Computed values

1.4×10²¹ cm⁻³ Si-doped GaAlAs2 (P-4m2 host, Al-site dopant fraction 12.5%) (non-SOC calculation, ordered alloy host at its undoped r2SCAN lattice constants, periodic neutral impurity array) was studied in r2SCAN (remark: not checked against measurements), where its no. of mobile electrons per dopant atom equals 1.
Within r2SCAN, interstitial F at the coincidence interface of C54 TiSi2(001) with N-terminated TiN(111) (one solute atom per 1.38 nm², matched at 7:19 surface cells, rotated by 4.2°, TiN strained by -3.1% and -3.6%, with a the shortest axis and c the longest) (remark: not checked against measurements; an idealized interface, with no sites tried inside the TiN; on the faces it's nearly two separate defects; the fracture surfaces are metastable; may depend strongly on the coverage; the host has moments that may be an artifact; the conductor would break within itself first) is found to have a surface segregation energy of an interstitial solute from bulk TiSi2 onto the TiN fracture surface (< 0 when bound) of -3.76 eV.